Computed values

According to r²SCAN molecular dynamics, one impact of a neutral 4 eV Xe atom on clean (111)-oriented platinum surface (incident at 45° from the normal, on a line that passes 1.31 Å from Pt at the top and 1.61 Å from Pt at the top, slab at 0 K, depths below the host's highest atom, negative above it) (remark: one trajectory, not a mean) has an increase in potential energy at t = 1.3 fs of -0.07 eV, an increase in potential energy at t = 27.2 fs of -0.10 eV, an increase in potential energy at t = 53.6 fs of -0.12 eV, an increase in potential energy at t = 80.1 fs of -0.02 eV, an increase in potential energy at t = 107.4 fs of 0.49 eV and an increase in potential energy at t = 137 fs of 1.28 eV.
According to scalar-relativistic ωB97M-V, a neutral V atom interacting with a neutral Ta atom in vacuum (lowest electronic state found, classical scattering by the repulsive part of the potential, by centre-of-mass energy) (remark: not checked against measurements) has an elastic momentum-transfer cross section Qm at 100 eV of 3.84 Å², an elastic momentum-transfer cross section Qm at 300 eV of 2.54 Å², an elastic momentum-transfer cross section Qm at 1000 eV of 1.48 Å² and an elastic momentum-transfer cross section Qm at 3000 eV of 0.801 Å².